DFT (PBEsol) run on CuAu-ordered InGaSb2 (P-4m2), -2% biaxial strain parallel to (001) finished: mean atomic volume = 30.9 A^3/atom
DFT (PBE) run on Mg3Cd5Te8 (Amm2), Amm2 chemical order, 38% hetero-pairs finished: E − E(Amm2 order, 54% unlike pairs) = -0.370 meV atom⁻¹
DFT (LDA) run on Zn2AsBr (R3m), +0.75% [11-20] uniaxial strain finished: mean lateral strain ε_lat = -0.264 %
PET-OMat-S (machine-learned potential) run on Zn5S3Se2 (R3m) finished: mean atomic volume = 21.5 A^3/atom
MACE-MPA-0 (machine-learned potential) run on HfZr2GeSe8 (Pmm2) finished: formation energy from the elements = -0.93 eV atom⁻¹
DFT (r2SCAN) run on CoAl3 (P4/mmm), +2.4% biaxial strain parallel to (001) finished: mean atomic volume = 14.0 A^3/atom
SevenNet-0 (machine-learned potential) run on Ni3Sn3Sb (Cm) finished: formation energy from the elements = -0.25 eV atom⁻¹
DFT (PBEsol) run on W2MoSi6 (C222), -1% biaxial strain in the (001) plane finished: strain energy per atom = 3.867 meV atom⁻¹, average in-plane stress (tensile positive) = -4.671 GPa